First-principles data

r²SCAN gives cubic BN (F-43m) doped with Ge on 3.12% of the N sites (2.7×10²¹ cm⁻³) (periodic array of neutral dopants, at the undoped r2SCAN lattice, a competing form, site symmetry -43m) (remark: not checked against measurements) an energy relative to the preferred configuration with 3m site symmetry of 0.15 eV, a ⟨d_NN⟩ around Ge of 1.830 angstrom, a displacement Δr of Ge relative to the host lattice site of 0.00 angstrom and a total moment μ_tot per dopant of 1 Bohr magnetons.